First-principles data

[WC] trigonal FeCu3C6N6 (space group P-31m): net magnetization = 0.06 Bohr magnetons per atom
[GGA-PBEsol] tetragonal Ni3Pt4Cu (space group P4/mmm): DOS within ~0.2 eV of EF = 1.360 states/eV per atom, spin polarization ratio near the Fermi energy = -40.94 %, largest atomic spin magnetic moment = 0.696 Bohr magnetons, magnetocrystalline anisotropy energy (positive for an easy axis) = 0.228 meV per atom, uniaxial magnetocrystalline anisotropy constant Ku (positive for easy axis) = 2.818 MJ/m³, orbital moment m_orb of the most strongly magnetic element = 0.018 Bohr magnetons
[r2SCANh] trigonal ordered In0.5Ga0.5P0.25Sb0.75 (space group P3m1), (0001) in-plane biaxial strain of -2.4% (remark: doubtful): calculated minimum direct band gap = 0.222 eV
[r²SCAN] monoclinic Rh7Sn3 (space group C2/m): DOS within ~0.2 eV of EF = 0.593 states/eV per atom
[GGA-PBEsol] cubic CsRbNaYCl6 (space group F-43m), (001) in-plane biaxial strain of -0.8% (remark: without LO-TO splitting): ω_max(Γ) = 294 1/cm
[MACE-MPA-0 (machine-learned potential)] monoclinic Y5Nb2O12 (space group C2/m), (001) in-plane biaxial strain of -2%: V/N = 13.4 Å^3/atom
[GGA-PBEsol] orthorhombic Ti3C2N (space group Immm), at 6 GPa: DOS within ~0.2 eV of EF = 0.256 states/eV per atom
[MACE-MPA-0 (machine-learned potential)] tetragonal Sr2ZnBN3 (space group P4/mmm): Voigt–Reuss–Hill shear modulus = 11.61 GPa, E_VRH = 33.34 GPa, second-order elastic constant C11 = 152.8 GPa, second-order elastic constant C12 = 31.27 GPa, second-order elastic constant C13 = 71.97 GPa, second-order elastic constant C33 = 117.5 GPa
[GGA-PBEsol] MnN (space group I4/mmm), +2% biaxial strain in the (001) plane, other dimensions held: net magnetization = 0.00 Bohr magnetons per atom
[PET-OMAD-S (machine-learned potential)] Sr2Ca2Bi2Se (space group I4/mmm): lowest zone-center optical phonon frequency (negative if imaginary) = 33.34 1/cm
[HSE] In2TiBr2I4 (space group C2/m), on the lattice of In2ZrBr2I4: calculated band gap Eg = 1.65 eV
[PET-MAD-S 1.6 (machine-learned potential)] triclinic Ag2CdSiSTe3 (space group P1), 50% unlike-species pairs, P1 ordering: K0 = 43 GPa
[GGA-PBEsol] tetragonal La2Ru3CoZn4 (space group P-4m2) (remark: doubtful): spin polarization ratio near the Fermi energy = -28.66 %
[DFT-LDA] HfVPt2Se8 (space group P2/m), spins ferromagnetic: net magnetization = 0.09 Bohr magnetons per atom
[r2SCAN+D3(BJ)] monoclinic C4H4N6S2 (space group C2/c), at 8 GPa (remark: without LO-TO splitting): ω_max(Γ) = 3273 1/cm
[PET-OMat-S (machine-learned potential)] Be3Zn3S4Te2 (space group P3m1): V/N = 20.1 Å^3/atom